Calculated properties

When gamma′-Ni3Al(311) (5.3 Å thick) is calculated with HSE06 hybrid DFT, the N(E) within ~0.2 eV of EF is 0.283 states/eV per atom, the spin polarization near the Fermi level is 6.59 % and the maximum site-projected spin moment is 0.912 μB.